YLuZr₂Co₂Ni₂Al₂ (Pmm2, No. 25) by r²SCAN → formation energy per atom -0.4 eV per atom
Pd₄Cu₃Sn₂ (C2/m, No. 12) by r2SCAN+SOC (remark: doubtful: it includes the strain energy of another functional's geometry) → formation energy per atom -0.3 eV per atom
V₄AuSiC₂ (P6̄m2, No. 187) by GGA-PBEsol → formation energy per atom -0.5 eV per atom
Y₂TiInN (P4/mmm, No. 123) by r²SCAN → formation energy per atom -1.1 eV per atom
Sc4RhInGa2 (R-3m) by r2SCAN+SOC (remark: doubtful: it includes the strain energy of another functional's geometry) → formation energy per atom -0.7 eV per atom
SrMg₂Zn₂O₅ (C2/m, No. 12) by revTPSS (remark: doubtful: it includes the strain energy of another functional's geometry) → formation energy per atom -2.1 eV per atom
Pd8Cd7AuBi2 (C2) by HSE (remark: doubtful: it includes the strain energy of another functional's geometry) → formation energy per atom -0.4 eV per atom
Hf₄ZrSc₃Al₁₂ (P1, No. 1) by vdW-DF3-opt2 (remark: doubtful: it includes the strain energy of another functional's geometry) → formation energy per atom -0.4 eV per atom
Hf₅TiN₅ (C2/m, No. 12) by SCAN+rVV10 (remark: doubtful: it includes the strain energy of another functional's geometry) → formation energy per atom -1.8 eV per atom
Ti₄C₃As (P6₃/mmc, No. 194) by PET-OMat-S (machine-learned potential) → formation energy per atom -0.9 eV per atom
Sr₂Mg₂GaSn (P2₁/m, No. 11) by GGA-PBEsol → formation energy per atom -0.5 eV per atom
ordered Sc₀.₂₅In₀.₂₅Al₀.₅N (C2/m, No. 12) by HSE (remark: doubtful: it includes the strain energy of another functional's geometry) → formation energy per atom -1.0 eV per atom
Cu₂ZnTiS₄ (Pmn2₁, No. 31) by GGA-PBEsol → formation energy per atom -0.8 eV per atom
Cd2Hg2ZnSe4S (Cm) by TM (remark: doubtful: it includes the strain energy of another functional's geometry) → formation energy per atom -0.4 eV per atom
Hf2PSe2 (R-3m) by DFT-LDA → formation energy per atom -1.4 eV per atom
Hf2ZrSnSeS7 (P1) by rev-vdW-DF2 → formation energy per atom -1.3 eV per atom
Ta₄Nb₃W₃ (Amm2, No. 38) by PET-MAD-S 1.6 (machine-learned potential) → formation energy per atom 0.0 eV per atom
InGa₃BNP₄ (Cm, No. 8) by r²SCAN (remark: doubtful: it includes the strain energy of another functional's geometry) → formation energy per atom -0.3 eV per atom
Fe₄Pt₃Ni (C2/m, No. 12) by GGA-PBEsol → formation energy per atom -0.2 eV per atom
Ta₂V₂CN₃ (P3m1, No. 156) by r²SCAN → formation energy per atom -0.7 eV per atom
PtTa₂Te₅Se (Cm, No. 8) by SevenNet-0 (machine-learned potential) (remark: doubtful: it includes the strain energy of another functional's geometry) → formation energy per atom -0.4 eV per atom
Ta₅WTiC₇ (R3m, No. 160) by vdW-DF-cx (remark: doubtful: it includes the strain energy of another functional's geometry) → formation energy per atom -0.6 eV per atom
Pt₂NiCu₅ (R3m, No. 160) by r²SCAN → formation energy per atom 0.0 eV per atom
ZnIn₄P₄S (R3m, No. 160) by r²SCAN → formation energy per atom -0.5 eV per atom
Bi₃SbO₂S₄ (Cm, No. 8) by GGA-PBEsol → formation energy per atom -0.6 eV per atom
CaNiAl (Pbcm, No. 57) by GGA-PBEsol → formation energy per atom -0.4 eV per atom
InGaAl₄As₆ (Cm, No. 8) by HSE → formation energy per atom -0.6 eV per atom
ordered ScIn₀.₅Ga₂Al₀.₅As₄ (Pm, No. 6) by HSE → formation energy per atom -0.6 eV per atom
Au₆Ag₅In (Immm, No. 71) by HSE (remark: doubtful: it includes the strain energy of another functional's geometry) → formation energy per atom -0.1 eV per atom
AlGa₃N₂PSb (Imm2, No. 44) by r²SCAN → formation energy per atom -0.2 eV per atom
VTeI (P2₁/m, No. 11) by DFT-LDA (remark: doubtful: it includes the strain energy of another functional's geometry) → formation energy per atom -0.5 eV per atom
SrYAuS₃ (P2₁/m, No. 11) by HSE → formation energy per atom -1.7 eV per atom